compound & symmetry & method & computed bandgap [eV] \\
\hline
Ca3LaGe2 & Pmc21 & HISS & 0.00 \\